{"formula": "intergranular diffusion of Zn in fcc Rh along the (321)[-111] symmetric tilt CSL boundary (Σ7)", "xc": "RPBE", "remark": "the same calculation in r2SCAN missed its lab check", "activation energy including any defect formation (along [-111]) [eV]": 1.66, "activation energy including any defect formation (along [1-45]) [eV]": 1.66}
{"formula": "silicon diffusion along the (10-12)[1-210] symmetric tilt grain boundary in hexagonal close-packed ruthenium", "xc": "r2SCAN meta-GGA", "remark": "this method missed its lab check", "activation energy including any defect formation (along [1-210]) [eV]": 3.42, "activation energy including any defect formation (along [10-1-1]) [eV]": 4.00}